Computed values

InAuSe₂ [P4₂/m], absolute temperature 300 K / r²SCAN+rVV10 / κ_lat (a axis) 0.66 W/(m K) / b-axis lattice thermal conductivity 0.66 W/(m K) / κ_lat (c axis) 1.9 W/(m K)